DFT results

We ran PBEsol on the (010) face of VW2Si6 (C2/m, No. 12) (6.7 Å film) and found that its mean distance to the nearest neighbour is 2.515 Å, its distance between the film's outermost nuclei is 4.604 Å and its shortest distance between two atoms is 2.481 Å.